rock-salt MgO with 1 Al and 1 Li on Mg sites in a 16-formula-unit supercell, lowest-energy config. found, stress = 0, SG I4/mmm, pseudocubic a ≤ b ≤ c by PBEsol on r2SCAN+rVV10 geometries (remark: this method missed its lab check) -> ε_∞,aa 3.15, high-frequency dielectric constant along b 3.15, clamped-ion dielectric constant in the c direction 3.15
rock-salt MgO with 2 Al and 2 Li on Mg sites in a 16-formula-unit supercell, lowest-energy config. found, stress = 0, SG P4/mmm, pseudocubic a ≤ b ≤ c by DFT-PBEsol (remark: the same calculation in PBEsol on the r2SCAN+rVV10 structure missed its lab check) -> ε_∞,aa 3.17, high-frequency dielectric constant along b 3.16, clamped-ion dielectric constant in the c direction 3.16